Computed values

| crystal | symmetry | method | incompressibility [GPa] |
|---|---|---|---|
| Sc3Pt5 | Cmmm | DFT (r2SCAN) | 171 |